Computed values

Rb3LiCu2Br8 (space group #164)
functional: r²SCAN+rVV10
volume: 30.8 A^3/atom

CeFeSi (space group P4/nmm)
functional: r²SCAN
volume: 18.9 A^3/atom